[r2SCAN+SOC] Au3AgCu2 (#123), (101) face, 10.9 Å thick layer: work function Φ = 4.70 eV